When a 2D sheet of TaSe2 (P63/mmc, no. 194) (4 monolayers) is calculated with PBE+D3(BJ), the DOS within ~0.2 eV of EF is 0.804 states/eV per atom.
We ran LDA (VWN) on the (110) surface of PtNiAl2 (Pmmm) (8.5 Å film) (remark: doubtful) and found that its DOS within ~0.2 eV of EF is 0.500 states/eV per atom.
When the (110) surface of HfTi2N3 (I4/mmm) (6.5 Å film) is calculated with DFT (PBE), the DOS within ~0.2 eV of EF is 0.355 states/eV per atom.
When the (0001) facet of hcp Lu (8.2 Å thick film) is calculated with MS2, the DOS within ~0.2 eV of EF is 2.215 states/eV per atom.